First-principles data

r2SCAN+rVV10 predicts that tetragonal (P42/nmc) Hf₀.₅Zr₀.₅O₂:Mg with Mg at a cation-site fraction of 3.12% and compensating V_O at an O-site fraction of 1.56% (relaxed lattice parameters and positions (zero stress), one Zr₁₆Hf₁₅MgO₆₃ SQS, no configurational averaging) (remark: the cell is held, and may deform if free) has an effective polar phonon frequency of 172 cm⁻¹.